formula  space group  method  remark  energy of mixing from Hf2PtSe4Te2 and Hf2PtSe4S2 in the Cm structure [meV/atom]
PtHf2Se4TeS  Cm  rev-vdW-DF2  doubtful: the cell and its end members may not have kept one structure  -21.55